Calculations on SnZrHf2SeS7 (space group P1, no. 1) with r²SCAN+rVV10 yield a cell volume per atom of 23.5 A^3/atom.
Calculations on Sr2ZnHg2Al (space group P-6m2) with PET-MAD-S 1.6 (machine-learned potential) yield a cell volume per atom of 27.1 A^3/atom.